Yb<sub>6</sub>RuO<sub>12</sub> (R-3, no. 148) by r²SCAN => states at the Fermi level per eV per atom of its element (Yb 5d) 0.021, states at the Fermi level per eV per atom of its element (Yb 4f) 0.86, states at the Fermi level per eV per atom of its element (Ru 4d) 0.25, states at the Fermi level per eV per atom of its element (O 2p) 0.27
ordered Hf<sub>0.5</sub>Zr<sub>1.5</sub>Bi (Cmmm, no. 65) by r²SCAN => states at the Fermi level per eV per atom of its element (Hf 5d) 1.08, states at the Fermi level per eV per atom of its element (Zr 4d) 0.84, states at the Fermi level per eV per atom of its element (Bi 6s) 0.021, states at the Fermi level per eV per atom of its element (Bi 6p) 0.11
Zr<sub>3</sub>Ti<sub>3</sub>SiAs<sub>2</sub> (P-62m, no. 189) by r²SCAN => states at the Fermi level per eV per atom of its element (Zr 4d) 0.39, states at the Fermi level per eV per atom of its element (Ti 3d) 0.49, states at the Fermi level per eV per atom of its element (Si 3p) 0.041, states at the Fermi level per eV per atom of its element (As 4s) 0.002, states at the Fermi level per eV per atom of its element (As 4p) 0.034
Sc2RhSi3 (P63/mmc) by r²SCAN => states at the Fermi level per eV per atom of its element (Sc 3d) 0.41, states at the Fermi level per eV per atom of its element (Rh 4d) 0.28, states at the Fermi level per eV per atom of its element (Si 3p) 0.14
Sr<sub>3</sub>InGaSn<sub>2</sub> (Imm2, no. 44) by r²SCAN => states at the Fermi level per eV per atom of its element (Sr 4d) 0.33, states at the Fermi level per eV per atom of its element (In 5s) 0.045, states at the Fermi level per eV per atom of its element (In 5p) 0.21, states at the Fermi level per eV per atom of its element (Ga 4s) 0.045, states at the Fermi level per eV per atom of its element (Ga 4p) 0.23, states at the Fermi level per eV per atom of its element (Sn 5s) 0.003
Sr<sub>5</sub>Ta<sub>5</sub>O<sub>17</sub> (Pnnm, no. 58) by r²SCAN => states at the Fermi level per eV per atom of its element (Sr 4d) 0.016, states at the Fermi level per eV per atom of its element (Ta 5d) 0.39, states at the Fermi level per eV per atom of its element (O 2p) 0.017
YPt9In2 (P4/mmm) by r²SCAN => states at the Fermi level per eV per atom of its element (Y 4d) 0.20, states at the Fermi level per eV per atom of its element (Pt 5d) 0.84, states at the Fermi level per eV per atom of its element (In 5s) 0.079, states at the Fermi level per eV per atom of its element (In 5p) 0.093
LiCu<sub>2</sub>Se<sub>2</sub> (P-3m1, no. 164) by r²SCAN => states at the Fermi level per eV per atom of its element (Cu 3d) 0.66, states at the Fermi level per eV per atom of its element (Se 4p) 0.91
La<sub>6</sub>Ag<sub>3</sub>N (P2<sub>1</sub>/c, no. 14) by r²SCAN => states at the Fermi level per eV per atom of its element (La 5d) 1.07, states at the Fermi level per eV per atom of its element (La 4f) 0.093, states at the Fermi level per eV per atom of its element (Ag 4d) 0.051, states at the Fermi level per eV per atom of its element (N 2p) 0.076
La<sub>5</sub>Cu<sub>2</sub>Au<sub>5</sub> (C2/m, no. 12) by r²SCAN => states at the Fermi level per eV per atom of its element (La 5d) 0.93, states at the Fermi level per eV per atom of its element (La 4f) 0.11, states at the Fermi level per eV per atom of its element (Cu 3d) 0.050, states at the Fermi level per eV per atom of its element (Au 5d) 0.058
Y<sub>2</sub>MgAg<sub>6</sub> (C2/m, no. 12) by r²SCAN => states at the Fermi level per eV per atom of its element (Y 4d) 1.09, states at the Fermi level per eV per atom of its element (Ag 4d) 0.041
Ag4ZnGa7 (P-3m1) by r²SCAN => states at the Fermi level per eV per atom of its element (Ag 4d) 0.061, states at the Fermi level per eV per atom of its element (Zn 3d) 0.012, states at the Fermi level per eV per atom of its element (Ga 4s) 0.099, states at the Fermi level per eV per atom of its element (Ga 4p) 0.30
Sc<sub>5</sub>PdAl<sub>4</sub> (P4/mmm, no. 123) by r²SCAN => states at the Fermi level per eV per atom of its element (Sc 3d) 0.50, states at the Fermi level per eV per atom of its element (Pd 4d) 0.18, states at the Fermi level per eV per atom of its element (Al 3p) 0.14
Ag<sub>3</sub>ZnAl<sub>2</sub> (Imma, no. 74) by r²SCAN => states at the Fermi level per eV per atom of its element (Ag 4d) 0.064, states at the Fermi level per eV per atom of its element (Zn 3d) 0.005, states at the Fermi level per eV per atom of its element (Al 3p) 0.31
Th<sub>4</sub>Pd<sub>10</sub>In<sub>21</sub> (C2/m, no. 12) by r²SCAN => states at the Fermi level per eV per atom of its element (Th 6d) 0.58, states at the Fermi level per eV per atom of its element (Th 5f) 0.21, states at the Fermi level per eV per atom of its element (Pd 4d) 0.15, states at the Fermi level per eV per atom of its element (In 5s) 0.046, states at the Fermi level per eV per atom of its element (In 5p) 0.19
Hf3Ti2Sb3 (P63/mcm) by r²SCAN => states at the Fermi level per eV per atom of its element (Hf 5d) 1.09, states at the Fermi level per eV per atom of its element (Ti 3d) 1.12, states at the Fermi level per eV per atom of its element (Sb 5s) 0.023, states at the Fermi level per eV per atom of its element (Sb 5p) 0.080